{"formula": "the reaction CH2C(CH2)OH* → CH2C(CH)OH* + H* on Ir(111)", "xc": "RPBE//rev-vdW-DF2", "Ea from the adsorbed reactant [eV]": 0.63}
{"formula": "reaction Ru(tmm)(CO)3* → Ru(tmm)(CO)2* + CO* on Ru(0001) precovered with 7.5 NH per nm²", "case": "1.59 nm² cell, tmm: trimethylenemethane", "xc": "rev-vdW-DF2", "remark": "this method missed its lab check on clean surfaces' barriers; the barrier may be too high, as the path starts above the reactants' lowest state; an earlier saddle may be higher", "Ea from the adsorbed reactant [eV]": 0.61, "energy of the activated complex relative to the reactant in the gas phase [eV]": -2.04}
{"formula": "reaction NbH3Cp2* → NbH3(cyclo[CCHCHCHCH])(Cp)* + H* on Si-terminated NbSi2(10-12)", "xc": "optB88-vdW//rev-vdW-DF2", "remark": "the same calculation in rev-vdW-DF2 missed its lab check; the barrier may be far too high, as the path may not begin at the reactant's lowest pose", "Ea from the adsorbed reactant [eV]": 0.48, "energy of the activated complex relative to the reactant in the gas phase [eV]": -1.06}
{"formula": "*MoOI4 → *MoOI3 + *I over Mo(321)", "xc": "optB88-vdW//rev-vdW-DF2", "remark": "the same calculation in rev-vdW-DF2 missed its lab check", "Ea from the adsorbed reactant [eV]": 0.38, "energy of the activated complex relative to the reactant in the gas phase [eV]": -7.84}